Compound & Space group & Functional & Formation energy [eV/atom] \\
\hline
orthorhombic Ti$_2$Ta$_2$NbVC$_6$ & Amm2, No. 38 & DFT (r2SCAN) & -0.81 \\